Simulation summary

1. Mg2H2O3 in P-3m1, -1% uniaxial strain along [11-20]: r²SCAN+D3(BJ) (remark: without LO-TO splitting) top optical phonon 3891 cm⁻¹
2. orthorhombic TeTi5 in Cmmm, no. 65, external pressure of 8 GPa: DFT (PBEsol) (remark: without LO-TO splitting) top optical phonon 285 cm⁻¹